Calculated properties

We ran DFT (r2SCAN) on ordered Hf0.4Zr0.6 (C2/c, #15) and found that its N_5d(E_F) of Hf in states/(eV·Hf atom) is 0.59 and its N_4d(E_F) of Zr in states/(eV·Zr atom) is 0.65.
When TaNb2Se2S4 (P3m1, #156) is calculated with hybrid DFT (HSE06), the largest unsigned sphere-projected magnetic moment among niobium sites is 0.52 μB and the largest unsigned sphere-projected magnetic moment among tantalum sites is 0.45 μB.